First-principles data

1. LiUO3 (R-3c): r²SCAN magnetic moment 0.20 μB/atom
2. BaIrPtO6 (P312), +1% biaxial strain in the (0001) plane, other dimensions held: OFR2 magnetic moment 0.30 μB/atom
3. Co3Ag2Cu (C2/m): r²SCAN magnetic moment 0.92 μB/atom
4. CrPt4 (P-1): GGA-PBEsol magnetic moment 0.00 μB/atom
5. CrIr3 (Pm-3m), +2.25% shear strain between [110] and [001]: GGA-PBEsol magnetic moment 0.28 μB/atom
6. Mn2Fe3Rh2Ni3 (P4/mmm): HISS magnetic moment 2.04 μB/atom
7. IrNi5 (P-62m): AM05 magnetic moment 0.65 μB/atom
8. Pt2FeCo (Imm2): DFT-LDA magnetic moment 1.33 μB/atom
9. UFeGa (P-62m), uniaxial strain ∥ [0001]: +2.4%: GGA-PBEsol magnetic moment 0.22 μB/atom
10. Pb2MnMoO6 (I4/m): vdW-DF-cx magnetic moment 0.34 μB/atom
11. Fe5Ga2Sn (I4/mmm): GGA-PBEsol magnetic moment 1.07 μB/atom
12. Co2PdPt2 (C2/m), in the Co2PdNi2 lattice: GGA-PBEsol magnetic moment 0.84 μB/atom
13. CaLa2MnO6 (R-3): AM05 magnetic moment 0.30 μB/atom
14. Pd3Co7 (C2/m): r²SCAN magnetic moment 1.45 μB/atom
15. antiperovskite Co4N, P = 8 GPa: vdW-DF2 magnetic moment 1.24 μB/atom
16. Zn2V3MnO8 (R-3m), (0001) in-plane biaxial strain of +1.5%, no out-of-plane cell relaxation: HSE magnetic moment 0.71 μB/atom
17. MnFe2Pt2Ni5 (P4mm): WC magnetic moment 1.17 μB/atom
18. MnAgCuAl (F-43m), -1% biaxial strain in the (001) plane: DFT-LDA magnetic moment 0.88 μB/atom
19. Ni5Cu7 (P3m1), P = 1.5 GPa: r²SCAN magnetic moment 0.19 μB/atom
20. Ni3Ag2PtCu9 (Cm): GGA-PBEsol magnetic moment 0.04 μB/atom
21. ZrNb2CrC4 (R3m): r²SCAN magnetic moment 0.29 μB/atom
22. Sr2RuPbO6 (P4/mmm): HSE magnetic moment 0.22 μB/atom
23. LiFeHfSnO6 (R3): HSE (remark: not the ground state) magnetic moment 0.50 μB/atom
24. CsRbNiI5 (Imm2): optPBE-vdW magnetic moment 0.12 μB/atom